When neutral sulfur on the selenium site (site 1 of 3) in ordered NbS0.5Se1.5 (space group P-6m2, no. 187) (36-atom cell, from the pure elements) is calculated with PET-MAD-S 1.6 (machine-learned potential) (remark: doubtful: it includes the strain energy of another functional's geometry), the formation energy E_f is -0.45 eV.

When the (010) surface of TiPdSi2 (space group P21/m) (5.3 Å film) is calculated with PBE, the surface energy per unit area is 1.36 J m-2.

When monoclinic zirconium dioxide (010) (space group P21/c, no. 14) (13.1 Å film) is calculated with r2SCAN, the valence band maximum below the vacuum level is 3.71 eV.

When ordered Cd0.2Zn0.8S (space group R3m, no. 160) is calculated with LDA (remark: doubtful: it includes the strain energy of another functional's geometry), the formation energy per atom is -0.78 eV per atom.

We ran PBE on Al2Hf4CN (11-20) (space group P-3m1, no. 164) (4.8 Å film) and found that its WF is 3.61 eV.

We ran PBE on a barium substitutional on cesium (15-fold site) in PtPdCs4C4 (space group P-3m1, no. 164) (25% Ba) (remark: doubtful) and found that its unit-cell parameter c is 10.58 Å.

We ran PET-OMat-S (machine-learned potential) on Ge substituting for Al (site 2 of 2) in In2AlN3 (space group P3m1) (1 in 6) and found that its energy of substitution is 2.93 eV.

We ran PET-MAD-S 1.6 (machine-learned potential) on a neutral N interstitial in NaAg2 (space group Fd-3m) (24-atom cell, Na-rich) and found that its formation energy E_f is 2.46 eV.

When orthorhombic tantalum(V) nitride (001) (10.3 Å film) is calculated with LDA (remark: doubtful: it includes the strain energy of another functional's geometry), the surface energy per unit area is 2.10 J m-2.

We ran PBE on PdCoFe2 (110) (space group P4/mmm, no. 123) (5.8 Å film) (remark: doubtful) and found that its degree of spin polarisation around E_F is -60.43 %.

When neutral interstitial germanium in α-germanium (32-atom cell, from the pure elements) is calculated with PET-OMat-S (machine-learned potential), the formation energy E_f is 2.96 eV.

When Al8C4S3O (space group R3m, no. 160) is calculated with PBEsol, the mean atomic volume is 14.8 A^3/atom.

We ran PBE on a 2D form of PtSn2S2Se4 (space group Cm, no. 8) (1 layer) (remark: doubtful: it includes the strain energy of another functional's geometry) and found that its formation energy per atom is -0.35 eV per atom.

We ran PBE on cubic gallium antimonide (110) (6.6 Å film) and found that its average distance from each atom to its closest neighbor is 2.687 Å, its z_max − z_min of the slab's atomic positions is 4.915 Å and its shortest nearest-neighbor distance is 2.674 Å.

When a 2D form of NbSeSI2 is calculated with PBEsol, the cell parameter a is 7.048 Å, the lattice constant b is 11.77 Å, the average distance from each atom to its closest neighbor is 2.531 Å, the distance between the outermost atomic planes is 4.355 Å and the average bond length from Nb to its 9 closest atoms is 2.753 Å.

When GeSi4C (010) (space group Imm2, no. 44) (7.3 Å film) is calculated with revPBE, the WF is 4.59 eV.

When scandium aluminate (001) (space group C2/m, no. 12) (19.2 Å film) is calculated with MACE-MPA-0+D3(BJ) (machine-learned potential), the surface energy per unit area is 1.34 J m-2.

When BaTe2O6 (space group Cmcm, no. 63) is calculated with PBEsol, the computed band gap is 1.91 eV.

When cesium strontium chloride (110) (space group Cmcm, no. 63) (12.4 Å film) is calculated with PBEsol, the EA is 1.97 eV.

When the (11-20) surface of PbZnSSe (space group P3m1) (7.9 Å film) is calculated with LDA (remark: doubtful: the cells may differ in a second way, such as a distortion that only some of them made, so their differences needn't come from the stated change), the computed band gap is 1.42 eV.

When a neutral O vacancy (site 4 of 4) in Sn3GeO8 (space group Pmmm) (24-atom cell, from the pure elements) is calculated with SevenNet-l3i5+D3(BJ) (machine-learned potential), the formation energy E_f is 4.35 eV.

We ran BLYP on a neutral Ba vacancy in double perovskite Ba2MgWO6 (space group Fm-3m) (30-atom cell) and found that its net spin magnetisation per cell is 2 Bohr magnetons and its largest local spin magnetic moment μ_spin is 0.227 Bohr magnetons.

We ran PET-OMAD-S (machine-learned potential) on Al5Ga2 (space group R-3m, no. 166) and found that its Voigt–Reuss–Hill shear modulus is 23.08 GPa, its polycrystalline Young's modulus (Hill) is 62.70 GPa, its second-order elastic constant C11 is 107.5 GPa, its second-order elastic constant C12 is 56.96 GPa, its second-order elastic constant C13 is 56.32 GPa and its second-order elastic constant C33 is 109.9 GPa.

When ordered Hf0.5Ti0.5Si (010) (space group P21/m, no. 11) (3.7 Å film) is calculated with PBEsol, the WF is 4.19 eV.